Simulation summary

Within DFT (PBE), orthorhombic Hf3ZrN4 (Imm2) is found to have a formation energy of -1.70 eV/atom.
Within Tersoff (force field), SiGe7 (P-43m) is found to have an energy of mixing from Si and Ge in the Fd-3m structure of 3.595 meV/atom.
Within DFT (PBEsol), orthorhombic InGaAlAs3(010) (Imm2) (4.2 Å film) is found to have an ionization potential of 5.27 eV.
A neutral vacant indium site (VIn) in hexagonal Mg3ZnIn2 (P-62m) (36-atom cell, from the pure elements) was studied in PET-OMat-S (machine-learned potential), where its formation energy equals 0.50 eV.
Within DFT (PBEsol), Bi substituting for Te in PtSTe (P3m1) (1 in 9) is found to have a lattice constant a of 3.833 Å, a lattice constant c of 4.796 Å, a mean distance from the doped site to its 3 nearest neighbours of 2.737 Å and a change in volume per atom of 0.817 %.
Within RPBE, cubic TaFe3 (Fm-3m) is found to have a volume of 13.2 Å³/atom.
Within PW91, a neutral germanium-on-silicon antisite (GeSi) in orthorhombic SnGe4Si (Imm2) (30-atom cell) is found to have a calculated gap between filled and empty levels of 0.058 eV.
Within PBE+D3(BJ), monoclinic Sb4Se3Te3 (Pm) is found to have a mean spacing of the layers of 9.698 Å.
Within DFT (PBE), K substituting for Sr in SrAg5 (P6/mmm) (16.7% K) is found to have a density of states within about 0.4 eV of the Fermi level of 0.364 states/eV per atom.
Within DFT (PBEsol), YInGaAlN4 (Cm) is found to have a density of 5.404 g/cm³, a mean distance to the nearest neighbour of 1.975 Å, a lattice constant a of 12.47 Å, a lattice constant b of 3.396 Å, a lattice constant c of 5.800 Å and a β of the conventional cell of 116.9 °.
Pb substituting for Al in PtCuAl4 (I422) (1 in 16) was studied in revPBE, where its density of states within about 0.4 eV of the Fermi level equals 0.369 states/eV per atom.
Within MS2, silver replacing aluminum (AgAl) in rhombohedral TaAlCSi (R3m) (25% Ag) is found to have a density of states within about 0.4 eV of the Fermi level of 0.280 states/eV per atom.
A neutral As vacancy (site 1 of 3) in Ga5As3Sb2 (Cm) (30-atom cell, from the pure elements) was studied in DFT (PBEsol) (remark: doubtful: it includes the strain energy of another functional's geometry), where its formation energy equals 2.96 eV.
Si2SeS3 (Cm) was studied in DFT-LDA, where its volume equals 23.6 Å³/atom.
An atomically thin sheet of monoclinic CdFeBr4 (C2/m) (2 layers) was studied in DFT-LDA, where its work function equals 5.30 eV.
Within r2SCAN+D3(BJ)-ATM, a sheet of WMoSe4 (Pmmn) (3 layers) is found to have an ionization potential of 5.19 eV.
tetragonal Sc2BiO4Br(101) (P4/mmm) (3.6 Å film) was studied in HSEsol, where its electron affinity equals 3.13 eV.
cubic Sn2Ta2O7 (Fd-3m) was studied in DFT-LDA (remark: doubtful: it includes the strain energy of another functional's geometry), where its formation energy equals -2.53 eV/atom.
Within DFT (PBE), tin replacing vanadium (Sn_V) in rhombohedral VAlO3 (R3c) (1 in 8) is found to have a lattice constant a of 4.993 Å, a lattice constant c of 13.49 Å, a mean distance from the doped site to its 6 nearest neighbours of 2.085 Å and a change in volume per atom of 1.916 %.
Hf3ZrTi2N6 (P2/m) was studied in DFT (PBEsol), where its lattice constant a equals 5.432 Å, its lattice constant b equals 3.128 Å and its lattice constant c equals 7.662 Å.
Within PET-OMat-S (machine-learned potential), a neutral vacant cadmium site (VCd) (site 1 of 2) in trigonal CdZnSe2 (P3m1) (32-atom cell, from the pure elements) is found to have a formation energy of 2.68 eV.
Within PET-OMAD-S+D3(BJ) (machine-learned potential), an atomically thin sheet of monoclinic ZrPtS2Se2 (Pm) (2 layers) is found to have a cleavage energy of 0.79 J/m2.
Within DFT (PBE), the (11-20) surface of GaAlNAs (R3m) (5.4 Å film) is found to have a calculated band gap of 0.28 eV.
Within TPSS, tetragonal Si3CGe2 (I-4m2) is found to have a density of states within about 0.4 eV of the Fermi level of 0.064 states/eV per atom.